When the band of the O-H stretch of hydrogen-bonded OH bonded to Si (one mode per cell) at the reacting site after the step O-H* + O-SiH3* → (O)2SiH2* + H2 (earlier: SiH3(NiPr2) binds at O-H and loses NiPr2 as HNiPr2) on amorphous SiO2 with 4.1 OH/nm² (1.5 nm² surface cell) is calculated with r2SCAN+rVV10 (remark: such values missed their lab check in r2SCAN+rVV10; one small patch, and a learned potential made the glass; the product may have lower forms; rough for a hydrogen-bonded group), the anharmonic wavenumber (Morse estimate) is 3514 cm-1.